Calculated properties

When BaY$_{2}$Mo$_{4}$O$_{16}$ (space group C2/c) is calculated with HSE06, the calculated band-gap energy is 4.8 eV.
When InCr$_{4}$Se$_{8}$ (space group F-43m) is calculated with HSE06, the calculated band-gap energy is 0.0 eV.
When Rh$_{2}$IrAl (space group I4/mmm) is calculated with r2SCAN, the calculated band-gap energy is 0.0 eV.
We ran r2SCAN on Pm$_{6}$IrO$_{12}$ (space group R-3) (remark: 4f levels left out) and found that its calculated band-gap energy is 1.1 eV.
We ran HSE06 on SrCaAgGa (space group F-43m) and found that its calculated band-gap energy is 0.0 eV.
When metatelluric acid (space group P2$_{1}$/c) is calculated with HSE06, the calculated band-gap energy is 3.8 eV.
When brenkite (Ca$_{2}$(CO$_{3}$)F$_{2}$) is calculated with GW (G₀W₀@r2SCAN), the calculated band-gap energy is 9.4 eV.
When indium fluoride (space group Pm-3m) is calculated with HSE06, the calculated band-gap energy is 6.1 eV. In the lab, InF3 (R-3c) shows a band gap of 8.2 eV.